DFT results

Task: estimate the optB86b-vdW result for a stack of α-In2Se3 (fourfold side up), α-In2Se3 (fourfold side down) and α-In2Se3 (fourfold side down) (bottom to top) in AcBbA BaAcB AbBcA stacking (sites lettered from the bottom, anions in capitals) (remark: not checked against measurements; rough, as the gap is nearly or fully closed; a negative gap means that bands overlap).
Answer: computed band gap -0.08 eV